Calculated properties

bond-breaking step that turns adsorbed SiF<sub>2</sub>I into adsorbed SiF<sub>2</sub> plus iodine adatom on Si/Ti-terminated Ti<sub>5</sub>Si<sub>3</sub>(0001) | r2SCAN+rVV10//rev-vdW-DF2 (remark: not checked against measurements; run without spin, with rev-vdW-DF2's change with spin added; the program warned about an electronic state) | surface reaction energy ΔE, each adsorbate in its own cell -1.36 eV
amorphous GeSe2, reaction Ge-Se + H2S → Ge-SH + H-Se of one molecule with one Ge-Se bond, at one 2.38 Å bond picked for a low product, with the attacked Ge bonded to 4 Se, and the leaving Se to 2 Ge at an angle of 81° to the bond | r2SCAN on r2SCAN+rVV10 geometries (remark: the same calculation in r2SCAN+rVV10 missed its lab check on reaction energies; a learned potential made the glass) | energy change on reaction, starting from the free gas and the gas-free glass (negative when favoured) 0.11 eV
adsorbate-free Al(111), reaction F* + SiF3* → SiF4 (ligand's removal by a reducing agent's fragment; following SiF4 → SiF3* + F*; the grafted Si is bonded to one Al of the surface), periodic surface cell, 1.10 nm² | RPBE//r2SCAN+rVV10 (remark: not checked against measurements; other bonds change too; the reference surface isn't in its lowest form) | reaction energy including product desorption -0.34 eV | ΔE<sub>r</sub> to the adsorbed product state, prior to desorption 0.00 eV | product desorption energy -0.34 eV
the reaction Al(CH3)Cl2* → Al(CH3)Cl* + Cl* on Al/Cu-terminated θ-CuAl2(101) | RPBE//rev-vdW-DF2 (remark: this method puts whole depositions too far uphill) | surface reaction energy ΔE, each adsorbate in its own cell -0.01 eV
Ge(001)-(2×1) with no spectator adsorbates around the reaction site, reaction Ga(C2H5)2* → GaC2H5* + H* + C2H4(g) (β-hydride elimination; the group's β H atom goes to a surface Ge atom that is three or more bonds from its site) at the two atoms of one dimer (Ge-Ga(C2H5)2 and Ge-H), periodic surface cell, 2.56 nm² | RPBE//r2SCAN+rVV10 (remark: not checked against measurements; the surface rearranged as it relaxed) | reaction energy including product desorption 0.43 eV | ΔE<sub>r</sub> to the adsorbed product state, prior to desorption 0.43 eV | product desorption energy 0.00 eV
CH<sub>3</sub>CH<sub>2</sub>I(a) → C<sub>2</sub>H<sub>5</sub>(a) + I(a) on the Pt(111) facet | r2SCAN+rVV10//rev-vdW-DF2 (remark: not checked against measurements) | surface reaction energy ΔE, each adsorbate in its own cell -1.41 eV
CoH(PF<sub>3</sub>)<sub>3</sub>(a) → CoH(PF<sub>3</sub>)<sub>2</sub>(a) + PF<sub>3</sub>(a) on the cobalt (0001) surface | r2SCAN+rVV10//rev-vdW-DF2 (remark: this method puts whole depositions too far uphill) | surface reaction energy ΔE, each adsorbate in its own cell 0.01 eV
dissociation of adsorbed HCOOH to adsorbed HCO and OH on the Ru(0001) surface with CH<sub>2</sub>CHCHCH<sub>2</sub> preadsorbed at a coverage of 2.0 nm⁻², cell cross-section 1.02 nm^2 | optB88-vdW//rev-vdW-DF2 (remark: not checked against measurements; an adsorbed state may be short-lived) | surface reaction energy ΔE, each adsorbate in its own cell -0.46 eV